DFT results

Formula; Symmetry; System; Theory; Remark; min. optical phonon freq. at Γ (imag. as negative) [cm⁻¹]
monoclinic SrLaF₅; C2/c, no. 15; -; PET-MAD-S 1.6 (machine-learned potential); -; -58.04
hexagonal Mn₃GeN₂; P6₃/mmc, no. 194; -; MACE-MPA-0 (machine-learned potential); -; 33.08
tetragonal MoPt₄Ni₄; I4/mmm, no. 139; -; EAM (force field); -; 67.12
orthorhombic Ca₃Mn₂CoRu₃Sb₆; F222, no. 22; -; MACE-MPA-0 (machine-learned potential); -; 23.86
rhombohedral Cd₂PCl; R3m, no. 160; -; DFT-r2SCAN; -; 33.72
monoclinic ordered Hf₁.₅Zr₀.₅C; Pm, no. 6; -; SevenNet-l3i5 (machine-learned potential); -; 107.6
CuIn2BiSe2; I-4m2; -; DFT (LDA); -; 20.83
tetragonal CoNi₂Ga; P4/mmm, no. 123; -; MACE-MPA-0 (machine-learned potential); -; 147.7
hexagonal U₂Ta; P6/mmm, no. 191; -; PET-MAD-S 1.6 (machine-learned potential); -; 37.27
monoclinic NiGe₂ (nickel digermanide); C2/m, no. 12; -; PET-OMat-S (machine-learned potential); -; 106.6
cubic Cu₃IrZn₈; Pm3̄m, no. 221; -; DFT-HSE06; -; 56.43
Mg3BN3; P4/mmm; +1.5% biaxial strain in the (100) plane, other dimensions held; PET-MAD-S 1.6 (machine-learned potential); -; 149.7
tetragonal Ta₂Cr; I4/mmm, no. 139; -; HSEsol+SOC; -; 126.2
monoclinic C₂H₆N₄Se₂; P2₁/c, no. 14; 4.5 GPa; r2SCAN+D3(BJ); -; 64.75
tetragonal CrNi₆Sn; P4/mmm, no. 123; -; PET-OMat-S (machine-learned potential); -; 118.8
monoclinic MnPd₂; C2/m, no. 12; -; SevenNet-0 (machine-learned potential); -; 66.25
trigonal HgMg₂S₃; P3m1, no. 156; -; PET-OMat-S (machine-learned potential); -; 37.93
monoclinic HgMoO₄ (mercury(II) molybdate); P2/c, no. 13; -; SevenNet-l3i5 (machine-learned potential); -; 49.32
trigonal Pb₅HgS₃Te₃; P3m1, no. 156; -; SevenNet-l3i5 (machine-learned potential); -; -26.37
trigonal Hf₃Ta₂VN₆; P3m1, no. 156; -; SevenNet-l3i5 (machine-learned potential); -; 53.99
rhombohedral RbCuF₆; R3̄, no. 148; -; DFT-PBEsol; -; 61.98
orthorhombic NbMo₅W₃; Imm2, no. 44; -; PET-OMat-S (machine-learned potential); -; 112.4
tetragonal Pd₆PTe₂; I4mm, no. 107; -; DFT-PBEsol; -; -88.33
cubic Mn₄Rh₄Ir₃PtSi₄; P4̄3m, no. 215; -; MACE-MPA-0 (machine-learned potential); -; 71.37
rhombohedral Fe₆IrGa; R3̄m, no. 166; -; PET-OMat-S (machine-learned potential); -; 100.8
cubic PuIn₂; Fd3̄m, no. 227; -; DFT-r2SCAN; doubtful; 48.24
hexagonal LaYNi₄Ga₂; P6̄m2, no. 187; -; DFT-PBEsol; -; 63.67
monoclinic C₂₈H₂₀N₂O₄; C2/c, no. 15; 3 GPa; PET-OMat-S+D3(BJ) (machine-learned potential); -; 42.14
trigonal La₂NOCl; P3m1, no. 156; -; SevenNet-l3i5 (machine-learned potential); -; 84.26
triclinic C₁₂H₁₄Cl₂P₂O₈; P1̄, no. 2; -; rVV10; -; 33.63
cubic PuRh₃; Pm3̄m, no. 221; (111)-plane biaxial strain: +2.4%; DFT-r2SCAN; -; 107.2
rhombohedral Y₄SeS₂; R3̄m, no. 166; -; rVV10; -; 66.41